{"compound": "CuKSe", "space_group": "Cmcm, No. 63", "method": "GGA-PBEsol", "remark": "without LO-TO splitting", "highest zone-center phonon frequency [cm⁻¹]": 321}
{"compound": "WVZrSnS8", "space_group": "P-1", "method": "SevenNet-l3i5 (machine-learned potential)", "remark": "without LO-TO splitting", "highest zone-center phonon frequency [cm⁻¹]": 322}
{"compound": "FeNiPt₂", "space_group": "P4/mmm, No. 123", "method": "EAM (force field)", "remark": "without LO-TO splitting", "highest zone-center phonon frequency [cm⁻¹]": 240}
{"compound": "CuMoNiTi₃", "space_group": "I4/mmm, No. 139", "system": "biaxially strained by +2% in the (110) plane, cell otherwise fixed", "method": "GGA-PBEsol", "remark": "without LO-TO splitting", "highest zone-center phonon frequency [cm⁻¹]": 274}
{"compound": "AuIn₂Pd", "space_group": "P-3m1, No. 164", "system": "biaxial ε_∥ = +1.5%, (0001) plane", "method": "PET-OMat-S (machine-learned potential)", "remark": "without LO-TO splitting", "highest zone-center phonon frequency [cm⁻¹]": 173}
{"compound": "ordered Ta₀.₅Nb₁.₅Au", "space_group": "Amm2, No. 38", "method": "r²SCAN", "remark": "without LO-TO splitting", "highest zone-center phonon frequency [cm⁻¹]": 248}
{"compound": "vanadium(IV) oxide", "space_group": "Fm-3m, No. 225", "system": "lattice parameters set to CrO₂ values", "method": "DFT-LDA", "remark": "without LO-TO splitting", "highest zone-center phonon frequency [cm⁻¹]": 615, "measured": "unstrained VO2 (low-temperature phase, P21/c): highest zone-centre phonon 710 cm⁻¹ (infrared-active, E perpendicular to a_m, infrared spectroscopy)"}
{"compound": "H₆Mg₂Sr", "space_group": "P-31m, No. 162", "system": "biaxial ε_∥ = -2.25%, (11-20) plane", "method": "HISS", "remark": "without LO-TO splitting", "highest zone-center phonon frequency [cm⁻¹]": 1408}
{"compound": "Hf3PdAg2", "space_group": "P4/mmm", "method": "PET-OMat-S (machine-learned potential)", "remark": "doubtful: it relaxed to a cell whose proportions differ from the given one's by over 8%; without LO-TO splitting", "highest zone-center phonon frequency [cm⁻¹]": 125}
{"compound": "MnNb₂Ta", "space_group": "Immm, No. 71", "system": "lattice parameters set to HfNb₂Mn values", "method": "MACE-MPA-0 (machine-learned potential)", "remark": "without LO-TO splitting", "highest zone-center phonon frequency [cm⁻¹]": 241}
{"compound": "Br₂CdCl₂K₂", "space_group": "I4/mmm, No. 139", "method": "GGA-PBEsol", "remark": "without LO-TO splitting", "highest zone-center phonon frequency [cm⁻¹]": 253}
{"compound": "AuPd", "space_group": "Pmma, No. 51", "method": "EAM (force field)", "remark": "without LO-TO splitting", "highest zone-center phonon frequency [cm⁻¹]": 163}
{"compound": "stannite-type Cu₂GeHgTe₄", "method": "DFT-LDA", "remark": "without LO-TO splitting", "highest zone-center phonon frequency [cm⁻¹]": 222}
{"compound": "Al5P4Sb", "space_group": "R3m", "method": "GGA-PBEsol", "remark": "without LO-TO splitting", "highest zone-center phonon frequency [cm⁻¹]": 443}
{"compound": "strontium pyrotantalate", "space_group": "Cmcm, No. 63", "system": "at 20 GPa", "method": "GGA-PBEsol", "remark": "without LO-TO splitting", "highest zone-center phonon frequency [cm⁻¹]": 977}
{"compound": "InRu₃Ta₂", "space_group": "P4/mmm, No. 123", "method": "HSE", "remark": "without LO-TO splitting", "highest zone-center phonon frequency [cm⁻¹]": 219}
{"compound": "GaIrRhZn", "space_group": "F-43m, No. 216", "method": "PET-MAD-S 1.6 (machine-learned potential)", "remark": "without LO-TO splitting", "highest zone-center phonon frequency [cm⁻¹]": 218}
{"compound": "Se₈Te₃W", "space_group": "R-3m, No. 166", "system": "at 3 GPa", "method": "r2SCAN+rVV10", "remark": "without LO-TO splitting", "highest zone-center phonon frequency [cm⁻¹]": 224}
{"compound": "Co2FeSi", "space_group": "Fm-3m", "system": "-2.4% uniaxial strain along [001]", "method": "r²SCAN", "remark": "without LO-TO splitting", "highest zone-center phonon frequency [cm⁻¹]": 342}
{"compound": "Al₄BiNP₂", "space_group": "P-4m2, No. 115", "method": "DFT-LDA", "remark": "without LO-TO splitting", "highest zone-center phonon frequency [cm⁻¹]": 487}
{"compound": "Cd₆SeTe₅", "space_group": "P-4m2, No. 115", "method": "GGA-PBEsol", "remark": "without LO-TO splitting", "highest zone-center phonon frequency [cm⁻¹]": 170}
{"compound": "TaW₂", "space_group": "Cmcm, No. 63", "method": "PET-OMAD-S (machine-learned potential)", "remark": "without LO-TO splitting", "highest zone-center phonon frequency [cm⁻¹]": 206}
{"compound": "AsBrTe", "space_group": "P3m1, No. 156", "method": "PET-MAD-S 1.6+D3(BJ) (machine-learned potential)", "remark": "without LO-TO splitting", "highest zone-center phonon frequency [cm⁻¹]": 227}
{"compound": "Co₆GaSi₄Zn", "space_group": "P6/mmm, No. 191", "method": "GGA-PBEsol", "remark": "without LO-TO splitting", "highest zone-center phonon frequency [cm⁻¹]": 492}
{"compound": "KLi₂RbSe₂", "space_group": "P4mm, No. 99", "method": "GAM", "remark": "without LO-TO splitting", "highest zone-center phonon frequency [cm⁻¹]": 330}
{"compound": "ordered W₀.₅Mo₀.₅Rh", "space_group": "I4/mmm, No. 139", "method": "PET-OMAD-S (machine-learned potential)", "remark": "without LO-TO splitting", "highest zone-center phonon frequency [cm⁻¹]": 234}
{"compound": "BaCo₂N₂Pd₂Sr₃", "space_group": "Fmmm, No. 69", "system": "biaxial ε_∥ = -0.5%, (010) plane", "method": "GGA-PBEsol", "remark": "without LO-TO splitting", "highest zone-center phonon frequency [cm⁻¹]": 894}
{"compound": "ordered Cd₀.₇₅Hg₀.₂₅Te", "space_group": "Pmm2, No. 25", "method": "DFT-LDA", "remark": "without LO-TO splitting", "highest zone-center phonon frequency [cm⁻¹]": 163}
{"compound": "Al₄As₃N", "space_group": "Amm2, No. 38", "system": "biaxial ε_∥ = +3%, (010) plane", "method": "GGA-PBEsol", "remark": "without LO-TO splitting", "highest zone-center phonon frequency [cm⁻¹]": 547}
{"compound": "CdZn4S3Se2", "space_group": "R3m", "system": "on the lattice of MgZn4S3Se2", "method": "GGA-PBEsol", "remark": "without LO-TO splitting", "highest zone-center phonon frequency [cm⁻¹]": 343}
{"compound": "TiPtAg", "space_group": "I4mm", "method": "HSE", "remark": "without LO-TO splitting", "highest zone-center phonon frequency [cm⁻¹]": 245}
{"compound": "Br₆Fr₂KY", "space_group": "Fm-3m, No. 225", "method": "r²SCAN", "remark": "without LO-TO splitting", "highest zone-center phonon frequency [cm⁻¹]": 200}